First-principles data

A sheet of TaNbS2Se2 in C2/m (1 layer) was studied in PBE, where its density of states within about 0.2 eV of the Fermi level equals 0.532 states/eV per atom.

The (001) surface of bcc Fe in Im-3m (4.2 Å film) was studied in PBEsol, where its density of states within about 0.2 eV of the Fermi level equals 1.203 states/eV per atom, its spin polarisation near the Fermi level equals -63.47 % and its largest spin moment on one atom equals 2.854 μB.

The (0 0 1) surface plane of Au-Ga compound AuGa in Pnma (16.1 Å film) was studied in PBE (remark: doubtful), where its density of states within about 0.2 eV of the Fermi level equals 0.347 states/eV per atom.

Within PBE, a (0001) film of cobalt (Co) (about 10 Å thick, with Ir for the outermost Co) is found to have a density of states within about 0.2 eV of the Fermi level of 1.091 states/eV per atom, a spin polarisation near the Fermi level of -33.02 % and a largest spin moment on one atom of 1.809 μB.

the (0 0 1) rock-salt tantalum carbide surface in Fm-3m (8.9 Å film) was studied in MS2, where its density of states within about 0.2 eV of the Fermi level equals 0.299 states/eV per atom.

The (1 0 0) surface plane of SrCu2Sb2 (strontium copper antimonide) in P4/nmm (11.5 Å film) was studied in vdW-DF, where its density of states within about 0.2 eV of the Fermi level equals 0.324 states/eV per atom.

Within r2SCAN, the (11-20) surface of NiSnSb2 in R3m (6.3 Å film) is found to have a density of states within about 0.2 eV of the Fermi level of 0.692 states/eV per atom.

gold (Au) was studied in PBE, where its density of states within about 0.2 eV of the Fermi level equals 0.234 states/eV per atom and its mean Fermi velocity equals 16.62 10⁵ m/s.

The (0 0 1) surface plane of nickel hydride (NiH) in Fm-3m (11.2 Å film) was studied in WC (remark: doubtful), where its density of states within about 0.2 eV of the Fermi level equals 0.486 states/eV per atom.

Within LDA, the (0 0 1) surface plane of Cu-Au compound CuAu2 in C2/c (4.6 Å film) is found to have a density of states within about 0.2 eV of the Fermi level of 0.301 states/eV per atom.

Within PBE, the (1 1 1) fcc titanium surface (19.0 Å film) is found to have a density of states within about 0.2 eV of the Fermi level of 1.827 states/eV per atom.

The (10-11) surface plane of Rh-Ru compound RhRu2 in P-3m1 (11.0 Å film) was studied in LDA, where its density of states within about 0.2 eV of the Fermi level equals 1.230 states/eV per atom.

HfZrSi2 (hafnium zirconium silicide) in P21/m was studied in WC, where its density of states within about 0.2 eV of the Fermi level equals 0.253 states/eV per atom.

A sheet of 3R-niobium disulfide (3 layers) was studied in PBE+D3(BJ), where its density of states within about 0.2 eV of the Fermi level equals 0.848 states/eV per atom.

A (010) film of TiSi (about 7 Å thick, with Al for the outermost Si) was studied in AM05, where its density of states within about 0.2 eV of the Fermi level equals 0.908 states/eV per atom.

The (1 0 0) surface plane of VIrO4 (vanadium iridium oxide) in Cmmm (12.6 Å film) was studied in LDA, where its density of states within about 0.2 eV of the Fermi level equals 0.791 states/eV per atom.